* In-Ga-O in the amorphous phase (In:Ga at. ratio 1:1), O atom (bonded to 2 In and 1 Ga at 1.88 to 2.09 Å), melt-quench model no. 1, without defects: r²SCAN (remark: such values missed their lab check; a learned potential made the glass; the sign means little, as η is near 1) ¹⁷O quadrupole coupling C_Q (eQV_zz/h) 4.98 MHz, electric-field-gradient (EFG) asymmetry η 0.93
* β-Si3N4, hydrogen–vacancy complex (H_i–V_N), charge -2, Cs symmetry, atom: the defect's H, with 1 Si as neighbours: r²SCAN highest local vibrational mode (LVM) frequency with only this atom allowed to move 1860 1/cm, single-atom vibrational frequency along the axis of intermediate stiffness with all other atoms frozen 1035 1/cm, lowest vibrational wavenumber from the single-atom partial Hessian (all other atoms frozen) 879 1/cm
* B-Ta2O5, substitutional carbon impurity at the tantalum site (C_Ta): r2SCAN with HSE06 band edges (remark: the host's gap is unsure; the carriers probably lie mostly on the host's atoms; this method missed its lab check) (+3/+2) level relative to the valence band maximum 1.16 eV, (+3/+2) level's depth below the conduction band minimum 3.58 eV
* NiSi2 (Fm-3m), free-standing 0.63 nm diameter [110] nanowire, 9 atoms per repeat, as Ni3Si6, 300 K, current along the wire: PBEsol on rescaled r2SCAN geometries (remark: not checked against measurements) ballistic conductance 4.71 G₀, ballistic conductance normalised to cross-sectional area 1.18 ×10¹⁵ S/m², conductance per unit cross section relative to bulk in the ballistic limit 2.03, conductivity relative to bulk at the same constant relaxation time 2.52
* gaseous LaCl2Br, name: bromodichlorolanthanum: ωB97M-V//ωB97X-D3(BJ) vertical ionisation energy (VIE) 10.58 eV
* gas-phase dissociative electron attachment e⁻ + Hdmae → dmae⁻ + H, parent molecule: 2-dimethylaminoethanol, dmae: 2-dimethylaminoethoxyl radical: r2SCAN-D4//ωB97X-D3(BJ) (remark: not checked against measurements) thermodynamic threshold energy at 0 K 2.50 eV
* gas-phase oxidative addition Ru(C2H5)Cp(CO) + SiH2Cl2 → RuH(SiHCl2)(C2H5)Cp(CO): r2SCAN-D4//ωB97X-D3(BJ) (remark: the same calculation in ωB97M-V missed its lab check on transition metals' reaction enthalpies; the bond is only partly broken in the product) 298 K reaction enthalpy -124.7 kJ mol⁻¹
* bare Ru(0001) substrate, ordered monolayer of the sulfonic acid C12H26O3S (R-SO3H → RSO3* + ½ H2, R = dodecyl), coverage 3.17 molecules nm⁻², 1 per surface cell: rev-vdW-DF2 (remark: this kind of calculation missed its lab check) monolayer height, measured from the uncoated surface's highest atom to the molecules' highest atom with H omitted 11.8 angstrom
* Si (Fd-3m, cubic), Si_i at the Lomer dislocation, Burgers vector 1/2⟨110⟩, line along ⟨110⟩, glide plane (001), core structure: 5/7 ring, one defect per 15.4 Å of line: HSE06 on r2SCAN geometries (remark: the same calculation in r2SCAN missed its lab check; the crystal between the cell's cores is strongly sheared) dislocation binding energy with the Fermi level at the middle of the band gap, positive if attractive, defect charge +2 in the bulk and 0 at the dislocation core 2.00 eV, binding energy to the dislocation in charge state 0 (positive = attractive) 2.30 eV, binding energy to the dislocation in charge state -1 (positive = attractive) 2.60 eV
* Cl-terminated m-HfO2(-111) (9.2 Cl nm⁻²), reaction Hf* + 4 Cl* + TMEDA(g) → Hf vacancy + HfCl4(TMEDA)(g) (TMEDA = tetramethylethylenediamine) at a top Hf atom (originally bonded to 4 O and 3 Cl), cell area 1.31 nm²: RPBE//r2SCAN+rVV10 (remark: not checked against measurements; includes the strain of a crowded layer; may include a rearrangement of the surface) overall reaction energy, normalised to the number of atoms removed -3.05 eV
* the first transition state in the aqueous cleavage of the Ge-O bond of GeF3-OGe(OH)3 (a cluster model of GeO2) by HF with H3O⁺, 3 further explicit waters, etchant at 1 mol/L, its parts already together, associative path; at this point: Ge-O forms: B3LYP-D4/C-PCM Ge(central)–O(leaving) bond length 1.715 angstrom, magnitude of the imaginary frequency ν‡ 78 1/cm, germanium–oxygen separation along the forming bond 3.459 angstrom, bond angle between the attacking and departing groups 63 degrees
* reaction Co(acac)3(g) + 2 SiH2I2(g) → CoSi2(s) + 2 CH3CCH(g) + 3 CH2CO(g) + 3 CO(g) + 7/2 H2(g) + 4 HI(g), acac: acetylacetonate: RPBE//rev-vdW-DF2 (remark: this method missed its lab check, putting depositions too far uphill) electronic contribution to the reaction energy 12.00 eV, ΔrG at 200 °C, pi = 1 bar for every gas 1.37 eV, ΔrG at 300 °C, pi = 1 bar for every gas -0.50 eV, ΔrG at 400 °C, pi = 1 bar for every gas -2.37 eV
* BHBr2 adsorbed on the W(110) surface: RPBE//rev-vdW-DF2 (remark: the same calculation in rev-vdW-DF2 missed its lab check on binding energies; some starts fell apart, so it may be short-lived) harmonic ΔG_ads at 200 °C, 10 Pa -0.49 eV, harmonic ΔG_ads at 300 °C, 10 Pa -0.22 eV, harmonic ΔG_ads at 400 °C, 10 Pa 0.04 eV
* organosilicate glass (SiCOH) with CH2 as a quarter of its bridges (modelled as Si32C16O48H32), one H2O molecule: rev-vdW-DF2 on r2SCAN+rVV10 geometries (remark: not checked against measurements; the glass is a bond-switching model) dissolution energy at the most favourable site (referenced to the free gas, negative for binding, 5-cell median) -0.51 eV
* gas-phase ligand-exchange reaction Al(C2H5)3 + SiH2Cl2 → Al(C2H5)2Cl + SiH2ClCH2CH3: ωB97X-D3(BJ) entropy change of the reaction at 298 K and 1 bar 9.0 J/(mol K), zero-point energy correction to the reaction enthalpy 4.2 kJ mol⁻¹
* GaN (wurtzite, P6_3mc), biaxially strained (-2%) (0001) film, coherent polarization reversal through the layered hexagonal phase: RPA@r2SCAN on r2SCAN+rVV10 geometries (remark: not checked against measurements) polarisation switching barrier 721.7 meV per formula unit